Simulation summary

formula & case & theory & remark & highest harmonic wavenumber of H [cm-1] & Bader charge of H [e] \\
\hline
O vacancy filled by one H in amorphous InGaZnO4 & q = +1, H–Zn = 1.66 Å, H–In = 2.00 Å, nearest O at 2.69 Å from H & r²SCAN & a learned potential made the glass; this method's wavenumbers just missed their lab check & 1574 & -0.47 \\